Within r²SCAN, LaYCu3 [Cmcm] is found to have an elastic constant (C44) of 17.9 GPa, an elastic constant (C55) of 21.1 GPa and an elastic constant (C66) of 11.7 GPa.